hexagonal SrAgBi [P63mc, hexagonal] | PBEsol (remark: without LO-TO splitting) | highest optical phonon frequency at Γ: 141 cm-1
PdCu4Sb [F-43m], +2.25% shear strain between [001] and [110] | PET-OMAD-S (machine-learned potential) (remark: without LO-TO splitting) | highest optical phonon frequency at Γ: 330 cm-1